Computed values

r2SCAN+D3(BJ) predicts that RuOCl2 [Immm, no. 71] (at a pressure of 2 GPa) has a DOS within ~0.2 eV of E_F of 0.240 states/eV per atom and a mean Fermi speed of 7.328 10⁵ m/s.

PET-OMat-S (machine-learned potential) gives Sc3Ru4Zn [R-3m, no. 166] a modulus of rigidity (Hill average) of 53.19 GPa, a polycrystalline Young's modulus (Hill) of 142.2 GPa, a stiffness matrix element C11 of 220.0 GPa, a stiffness matrix element C12 of 110.6 GPa, a stiffness matrix element C13 of 105.2 GPa and a stiffness matrix element C33 of 225.7 GPa.

AM05 predicts that TiFe4In [F-43m, no. 216] (remark: doubtful) has a magnetic moment per atom of 1.12 Bohr magnetons per atom.

LAK gives Cs3AuGe4 [Pmmn, no. 59] a m_e* of 0.75 m₀.

vdW-DF-cx gives BiNb2Te3 [P-3m1, no. 164] (cell parameters taken from BiSb2Te3) (remark: doubtful: a control may not isolate what it is meant to, or may not be quite as described) a DOS within ~0.4 eV of E_F of 0.558 states/eV per atom.

PBEsol predicts that WFe3Ni4 [I4/mmm, no. 139] (at a pressure of 2 GPa) has a volume strain ε_V of -0.845 %.

r2SCAN predicts that Hg3SbI3 [Pm, no. 6] has a density ρ of 6.614 g/cm3, an average nearest-neighbor distance ⟨d_NN⟩ of 2.793 Å, a unit-cell parameter a of 7.504 Å, a lattice parameter b of 4.948 Å, a unit-cell edge length c of 7.599 Å and a β angle of the conventional unit cell of 100.7 degrees.

TM gives Ta4AuC2As [P-6m2, no. 187] (ε_biax = +1.6% in the (0001) plane) a DOS within ~0.2 eV of E_F of 0.332 states/eV per atom, an energy relative to the unstrained structure of 6.870 meV/atom and a direction-averaged in-plane stress σ_ip (positive for tension) of 5.264 GPa.

r2SCAN predicts that Sn3Ge2SiN8 [R3m] (+0.5% uniaxial strain along [1-100]) has an atomic volume of 11.3 A^3/atom.

r2SCAN gives Rb2I3BrF2 [Amm2, no. 38] (Amm2-type order, 0% pairs of dissimilar atoms) a formation energy of -1.53 eV per atom.

PET-OMat-S+D3(BJ) (machine-learned potential) gives Al4Ge4Te3S [Pm, no. 6] a modulus of rigidity (Hill average) of 17.69 GPa, a polycrystalline Young's modulus (Hill) of 43.37 GPa and a Poisson's ratio (Voigt–Reuss–Hill average) of 0.226.

MACE-MPA-0 (machine-learned potential) gives MgIrZn2O6 [R3, no. 146] a frequency of the lowest Γ-point optical mode (negative values denote imaginary frequencies) of 84.67 cm-1.